HISS+SOC gives monoclinic BaSn2O3(110) surface in C2/c (5.0 Å slab) a calculated smallest direct gap of 2.779 eV.
HISS predicts that the F_O defect in tetragonal Cs4RhO4 in I4/m (1 out of 16) (remark: not the ground state) has a calculated widest gap near the Fermi level of 2.417 eV, a calculated gap between filled and empty levels of 2.417 eV, a net spin moment of the cell of 9 μB and a largest spin moment on one atom of 1.645 μB.
HSE06 predicts that the V_Ga^{0} defect in trigonal Ti3Co2Ga3 in P31m (vs. pure elements, 24 atoms/cell) (remark: doubtful: it includes the strain energy of another functional's geometry) has a formation energy of 2.89 eV.
r2SCAN+D3(BJ)+SOC gives the C_Si defect in trigonal Ge5Si in P31m (1 out of 6) (remark: doubtful: it includes the strain energy of another functional's geometry) a substitution energy of 1.89 eV.
AM05 predicts that the V_Bi^{0} defect (next to 3 I, 2 S and 1 Te) in a sheet of Bi2STeI2 (36 atoms/cell) (remark: doubtful) has an electron affinity of 5.10 eV.
N12-SX predicts that the (010) surface of K2Li2HfSe4 in C2/m (4.0 Å film) has a calculated band gap of 3.55 eV.
SG4 gives the (110) surface of ScZr5Ru4 in P4/mmm (9.2 Å film) a work function of 3.88 eV.
LDA gives orthorhombic ZrTa2C in Cmmm (remark: doubtful: it includes the strain energy of another functional's geometry) a formation energy of -0.43 eV per atom.
HSE06 predicts that the (11-20) surface of BaGeOsO6 in P312 (7.7 Å film) has a mean distance to the nearest neighbour of 1.902 Å, a distance between the film's outermost nuclei of 8.007 Å and a shortest distance between two atoms of 1.662 Å.
DD-r2SCANH predicts that O substituting for F in KSnF3 in R-3 (8.33% O) (remark: doubtful) has a calculated widest gap near the Fermi level of 4.180 eV.
r2SCAN+rVV10 predicts that monoclinic Hf2ZrV2Se10 in C2/m has a density of states within about 0.4 eV of the Fermi level of 0.387 states/eV per atom, a spin polarisation near the Fermi level of 64.14 % and a largest spin moment on one atom of 1.474 μB.
r2SCAN+D3(BJ)-ATM predicts that Ti5Si3O in P63/mcm has a density of states within about 0.4 eV of the Fermi level of 0.495 states/eV per atom.
TASK gives the (110) surface of Zr2Ni2GaSb in I-42d (10.5 Å film) (remark: doubtful: the gap is so narrow that the bands may be crossed or inverted) a calculated smallest direct gap of 0.166 eV.
LDA predicts that hexagonal Ti4AlSnC2(11-20) surface in P-6m2 (7.7 Å slab) has a calculated band gap of 0.00 eV.
PBEsol gives a neutral Tl vacancy (3-fold site) in Tl2CuAsO4 in P21 (32-atom cell, from the pure elements) a formation energy of 1.76 eV.
HSE06 predicts that orthorhombic Ti5WGe2Si2(100) surface in Cmmm (7.1 Å slab) (remark: doubtful: it includes the strain energy of another functional's geometry) has a surface energy of 1.96 J/m².
PBEsol gives In5GaAl2N4P4 in Pm a volume of 18.2 Å³ per atom.
Experimentally, HgS (α, P3121) has a formation enthalpy of -58 kJ/mol. PBEsol gives orthorhombic HgS in Pmmn a formation energy of -0.11 eV per atom.
r²SCAN gives a neutral Al interstitial in MgAl2Se4 in I-4 (35-atom cell) a largest shift of a host atom of 0.551 Å.
WC predicts that NiPO4 in I41md has a net magnetic moment of 0.17 μB per atom.
PBEsol predicts that the (0001) surface of NiSn3 in P63/m (4.0 Å film) has a work function of 4.28 eV.
BEEF-vdW gives rhombohedral K5CuBi2 in R-3m a formation energy of -0.33 eV per atom.
PBEsol gives the Mn_Sc defect in cubic ScCuZnAl in F-43m (1 out of 8) a density of states within about 0.4 eV of the Fermi level of 0.318 states/eV per atom, a spin polarisation near the Fermi level of 3.91 %, a net spin moment of the cell of 4.301 μB and a largest spin moment on one atom of 3.549 μB.
MACE-MPA-0 (machine-learned potential) predicts that tetragonal CdSn3Te4(110) surface in P4/mmm (6.2 Å slab) has a surface energy of 0.11 J/m².